Computed values

Q: What does r2SCAN meta-GGA give for YSc₂Ga₂ (P4/mbm)?
A: The L* (CIELAB colour) is 76, the colour parameter a* is 4, the b* coordinate in CIELAB colour space is 5 and the chroma C* is 6.